First-principles data

At the r²SCAN+D3(BJ) level, hexagonal RbBC (space group P6$_3$/mmc) shows a ΔE$_f$ of 0.3 eV per atom.
At the PET-MAD-S 1.6 (machine-learned potential) level, rhombohedral tin zirconium chloride SnZrCl$_6$ (space group R$\bar{3}$) (uniaxially strained by -0.8% along [0001]) shows a lowest ω$_{opt}$(Γ) (< 0 if imaginary) of 43.89 1/cm.
At the r²SCAN level, tetragonal Ba-Au-Zn compound BaAu$_5$Zn (space group I$\bar{4}$m2) shows a mean atomic volume of 21 Å³/atom.
At the GGA-PBEsol level, trigonal Ni-Ag-Cu-In compound Ni$_2$AgCuIn$_2$ (space group P3m1) shows a compression modulus of 133 GPa.